First-principles data

Crystal  Space group  Case  Theory  Remark  Result
alpha-quartz silica  -  H interstitial defect complexed with substitutional Zr on the Si site (H_i–Zr_Si), spin-polarized, total moment 1 μB at charge state 0 and 0 μB at charge state -1, not the lowest-energy structure but a metastable one at charge state -1  r2SCAN + one-dimensional multiphonon theory with HSE06 coupling  one charge is never the lowest (negative U); one vibration describes it poorly; such values missed their lab check badly, and real capture can be far faster  direct NMP electron capture cross section, 300 K, charge state 0 1.2e-16 cm²
α-Al2O3  R-3c  In on Al's site, net spin 1 μB at charge +1 and 0 μB at charge 0  HSE06 + one-dimensional multiphonon theory  from an extrapolated curve; other routes probably dominate; such values missed their lab check badly, and real capture can be far faster  hole capture cross section by direct multiphonon emission at 300 K for the defect in charge state 0 3.8e-19 cm²; hole capture cross section by direct multiphonon emission at 150 K for the defect in charge state 0 2.7e-19 cm²; hole capture cross section by direct multiphonon emission at 450 K for the defect in charge state 0 6.5e-19 cm²; C_p (300 K, direct multiphonon capture, defect charge q = 0 before capture) 3e-12 cm³/s; local Arrhenius activation energy of the cross-section for capturing a hole at charge 0, near 300 K 0.03 eV
HfZrO4  Pc  Mg on Hf's site next to a vacancy of O, on the O site with 2 Hf + 2 Zr neighbours at a mean 2.19 Å, net spin 1 μB at charge -1 and 0 μB at charge -2, in a metastable form at charge -1  HSE06 + one-dimensional multiphonon theory  depends on where the coupling is taken; such values missed their lab check badly, and real capture can be far faster  direct NMP electron capture cross section, 300 K, charge state -1 2.5e-17 cm²; direct NMP electron capture cross section, 150 K, charge state -1 5.5e-18 cm²; direct NMP electron capture cross section, 450 K, charge state -1 5.1e-17 cm²; electron capture coefficient C_n at 300 K by direct multiphonon capture, initial charge state -1 2.1e-10 cm³/s; E_σ for electron capture near 300 K, initial charge state q = -1 0.05 eV
bixbyite indium oxide  #206  substitutional Cd on the In site (Cd_In), at the In site with 6 O neighbors (average distance 2.19 Å), spin moment 1 μB in the 0 charge state and 0 μB in the -1 charge state  DD-r2SCAN + one-dimensional multiphonon theory with HSE06 coupling  the host also self-traps holes; from an extrapolated curve; such values missed their lab check badly, and real capture can be far faster  hole capture cross section by direct multiphonon emission at 300 K for the defect in charge state -1 1.4e-15 cm²
InGaZnO4  P2/m  Li on Zn's site next to Sn on In's site, with its cations ordered, on the In site with 6 O neighbours at a mean 2.19 Å, net spin 1 μB at charge +1 and 0 μB at charge 0, in a metastable form at charge +1  HSE06 + one-dimensional multiphonon theory  the pair isn't bound at some charges; the carrier changes its orbital on the way; other routes probably dominate; such values missed their lab check badly, and real capture can be far faster  direct NMP electron capture cross section, 300 K, charge state +1 3.7e-22 cm²; direct NMP electron capture cross section, 150 K, charge state +1 1.3e-23 cm²; direct NMP electron capture cross section, 450 K, charge state +1 4.9e-21 cm²; electron capture coefficient C_n at 300 K by direct multiphonon capture, initial charge state +1 8.6e-15 cm³/s; E_σ for electron capture near 300 K, initial charge state q = +1 0.16 eV
zinc-blende AlAs  F-43m  vacancy of Al, net spin 3 μB at charge 0 and 2 μB at charge -1  HISS + one-dimensional multiphonon theory with HSE06 coupling  the spin is unsure; the carrier changes its orbital on the way; from an extrapolated curve; other routes probably dominate; such values missed their lab check badly, and real capture can be far faster  direct NMP electron capture cross section, 300 K, charge state 0 1.5e-24 cm²; hole capture cross section by direct multiphonon emission at 300 K for the defect in charge state -1 5.5e-20 cm²
baddeleyite-type hafnium oxide  -  H interstitial defect complexed with substitutional S on the O site (H_i–S_O), at the O site with 3 Hf neighbors (average distance 2.08 Å), spin moment 0 μB in the +3 charge state and 1 μB in the +2 charge state  DD-r2SCAN + one-dimensional multiphonon theory with HSE06 coupling  it has rearranged away from the named sites; a lower electronic state was found; one charge is never the lowest (negative U); the host also self-traps holes; other routes probably dominate; the repulsion is overstated; such values missed their lab check badly, and real capture can be far faster  hole capture cross section by direct multiphonon emission at 300 K for the defect in charge state +2 9.4e-22 cm²
β-Si3N4  P63/m  C on N's site next to a vacancy of N, on the N site with 3 Si neighbours at a mean 1.73 Å and the N site with 3 Si neighbours at a mean 1.74 Å, net spin 0 μB at charge +2 and 1 μB at charge +1, in a metastable form at charge +1  DD-r2SCAN + one-dimensional multiphonon theory with HSE06 coupling  one charge is never the lowest (negative U); such values missed their lab check badly, and real capture can be far faster  hole capture cross section by direct multiphonon emission at 300 K for the defect in charge state +1 4.1e-18 cm²
diamond cubic silicon  #227  Si self-interstitial (Si_i), net magnetization 0 μB (q = +2), 1 μB (q = +1)  HSE06 + one-dimensional multiphonon theory  one charge is never the lowest (negative U); from an extrapolated curve; near or past the s-wave limit, so it only shows fast capture; such values missed their lab check badly, and real capture can be far faster  direct NMP electron capture cross section, 300 K, charge state +2 9.2e-14 cm²; direct NMP electron capture cross section, 450 K, charge state +2 1.5e-13 cm²; electron capture coefficient C_n at 300 K by direct multiphonon capture, initial charge state +2 1.9e-06 cm³/s; E_σ for electron capture near 300 K, initial charge state q = +2 0.03 eV
hexagonal La2O3  P-3m1  vanadium (V, which isn't a vacancy) on La's site, net spin 0 μB at charge +2 and 1 μB at charge +1  r2SCAN + one-dimensional multiphonon theory with HSE06 coupling  the host also self-traps holes; such values missed their lab check badly, and real capture can be far faster  hole capture cross section by direct multiphonon emission at 300 K for the defect in charge state +1 5.3e-19 cm²
hexagonal germanium dioxide  -  substitutional S on the O site (S_O), net magnetization 1 μB (q = +1), 0 μB (q = 0)  HISS + one-dimensional multiphonon theory with HSE06 coupling  the same atoms are lower as another defect; such values missed their lab check badly, and real capture can be far faster  hole capture cross section by direct multiphonon emission at 300 K for the defect in charge state 0 1e-19 cm²
wurtzite GaN  P63mc  Mn on Ga's site next to S on N's site, net spin 4 μB at charge +1 and 5 μB at charge 0, in a metastable form at charge +1  r2SCAN + one-dimensional multiphonon theory with HSE06 coupling  the carrier changes its orbital on the way; other routes probably dominate; such values missed their lab check badly, and real capture can be far faster  direct NMP electron capture cross section, 300 K, charge state +1 1.3e-16 cm²
β-gallium oxide  -  O vacancy defect complexed with substitutional Ti on the Ga site (v_O–Ti_Ga), mean bond lengths 2.00 Å to the 6 O neighbours of the Ga site and 1.87 Å to the 3 Ga neighbours of the O site, net magnetization 0 μB at charge +1 and 1 μB at charge 0  r2SCAN + one-dimensional multiphonon theory with HSE06 coupling  the pair isn't bound at some charges; from an extrapolated curve; such values missed their lab check badly, and real capture can be far faster  direct NMP electron capture cross section, 300 K, charge state +1 2.8e-16 cm²
germanium-I  -  substitutional P atom complexed with a substitutional Bi atom (P_Ge–Bi_Ge), net magnetization 0 μB (q = +2), 1 μB (q = +1)  r2SCAN + one-dimensional multiphonon theory with HSE06 coupling  one charge is never the lowest (negative U); the pair isn't bound at some charges; from an extrapolated curve; other routes probably dominate; such values missed their lab check badly, and real capture can be far faster  direct NMP electron capture cross section, 300 K, charge state +2 2.3e-15 cm²
4H-silicon carbide  #186  Si-on-C antisite complexed with substitutional Mg on the Si site (Si_C–Mg_Si), h site of Si, k site of C, net magnetization 2 μB in the +2 charge state and 1 μB in the +1 charge state, +2 charge state in a metastable structure  r2SCAN + one-dimensional multiphonon theory with HSE06 coupling  it has rearranged away from the named sites; one charge is never the lowest (negative U); from an extrapolated curve; other routes probably dominate; such values missed their lab check badly, and real capture can be far faster  direct NMP electron capture cross section, 300 K, charge state +2 2.7e-23 cm²
zinc-blende ZnS  #216  substitutional N on the S site (N_S), net magnetization 1 μB (q = 0), 0 μB (q = -1)  r2SCAN + one-dimensional multiphonon theory with HSE06 coupling  one vibration describes it poorly; one charge would lose its carrier to a band; from an extrapolated curve; such values missed their lab check badly, and real capture can be far faster  hole capture cross section by direct multiphonon emission at 300 K for the defect in charge state -1 5.7e-15 cm²
baddeleyite (zirconia)  -  substitutional As on the O site (As_O), at the O site with 3 Zr neighbors (average distance 2.09 Å), spin moment 1 μB in the 0 charge state and 0 μB in the -1 charge state  HISS + one-dimensional multiphonon theory with HSE06 coupling  it has rearranged away from the named sites; one charge is never the lowest (negative U); such values missed their lab check badly, and real capture can be far faster  direct NMP electron capture cross section, 300 K, charge state 0 1.6e-18 cm²
zinc-blende gallium arsenide  #216  As vacancy defect complexed with substitutional C on the As site (v_As–C_As), net magnetization 1 μB (q = -1), 0 μB (q = -2)  HISS + one-dimensional multiphonon theory with HSE06 coupling  one charge is never the lowest (negative U); the pair isn't bound at some charges; one vibration describes it poorly; such values missed their lab check badly, and real capture can be far faster  direct NMP electron capture cross section, 300 K, charge state -1 1.1e-15 cm²
cubic diamond (carbon)  -  H interstitial defect complexed with a substitutional Be atom (H_i–Be_C), net magnetization 1 μB (q = 0), 0 μB (q = -1)  HISS + one-dimensional multiphonon theory with HSE06 coupling  from an extrapolated curve; other routes probably dominate; near or past the s-wave limit, so it only shows fast capture; such values missed their lab check badly, and real capture can be far faster  hole capture cross section by direct multiphonon emission at 300 K for the defect in charge state -1 2.8e-14 cm²
rutile tin dioxide  #136  substitutional Tc on the Sn site (Tc_Sn), net magnetization 2 μB (q = +1), 3 μB (q = 0)  r2SCAN + one-dimensional multiphonon theory with HSE06 coupling  other routes probably dominate; such values missed their lab check badly, and real capture can be far faster  direct NMP electron capture cross section, 300 K, charge state +1 2.2e-18 cm²
HfSiO4  I41/amd  N on O's site, net spin 1 μB at charge +2 and 0 μB at charge +1, in a metastable form at charge +2  r2SCAN + one-dimensional multiphonon theory with HSE06 coupling  one charge is never the lowest (negative U); the same atoms are lower as another defect; the spin is unsure; from an extrapolated curve; such values missed their lab check badly, and real capture can be far faster  hole capture cross section by direct multiphonon emission at 300 K for the defect in charge state +1 1.1e-21 cm²
wurtzite aluminum nitride  -  substitutional Cr on the Al site (Cr_Al), net magnetization 3 μB (q = 0), 4 μB (q = -1)  HSE06 + one-dimensional multiphonon theory  such values missed their lab check badly, and real capture can be far faster  direct NMP electron capture cross section, 300 K, charge state 0 3.7e-20 cm²; direct NMP electron capture cross section, 150 K, charge state 0 3.7e-20 cm²; direct NMP electron capture cross section, 450 K, charge state 0 5.7e-20 cm²; electron capture coefficient C_n at 300 K by direct multiphonon capture, initial charge state 0 7.9e-13 cm³/s; E_σ for electron capture near 300 K, initial charge state q = 0 0.02 eV
anatase titanium dioxide  #141  substitutional Mn on the Ti site (Mn_Ti), net magnetization 3 μB (q = 0), 4 μB (q = -1)  DD-r2SCAN + one-dimensional multiphonon theory with HSE06 coupling  other routes probably dominate; such values missed their lab check badly, and real capture can be far faster  direct NMP electron capture cross section, 300 K, charge state 0 6.5e-20 cm²